Computed values

* gaseous TiCl2(NH3), name: amminedichlorotitanium: CCSD(T)//ωB97X-D3(BJ) (remark: not checked against measurements) vertical IP 7.13 eV, ionization energy (adiabatic) 6.76 eV, vertical electron affinity EA_v 0.40 eV
* alpha-quartz SiO<sub>2</sub> (P3<sub>2</sub>21), Fe<sub>Si</sub> defect, charge -1, spin 5/2, about C2 symmetry, nucleus: Si with 4 O at 1.58 to 1.63 Å, 3.14 Å from the atom with the most spin, mean of 2 alike: PBEsol on HSE06 geometries (remark: the isotropic part lacks core polarization) A<sub>iso</sub>(²⁹Si) -7.33 MHz, anisotropic ²⁹Si hyperfine constant b (A∥ = a + 2b) -0.75 MHz
* cubic HfN (Fm-3m), migration of the Au interstitial: r2SCAN (remark: not checked against measurements) migration energy for three-dimensional diffusion 2.86 eV, transition-state solution energy of Au, highest saddle, vs. elemental bulk Au 13.24 eV, ΔE (true interstitial − most stable form, on a host atom's site) 2.76 eV, activation energy for migration as a true interstitial, with no stop on a host atom's site 0.10 eV
* Re2Al (I4/mmm), randomly placed Re atoms on Al sites, 6.2 per 100 lattice sites, or 19% of the Al sites: PBEsol theoretical density 16.7 g/cm^3, relative volume difference from the pristine crystal with the same number of sites (uncertain by 0.5 percentage points or more) 0.7 %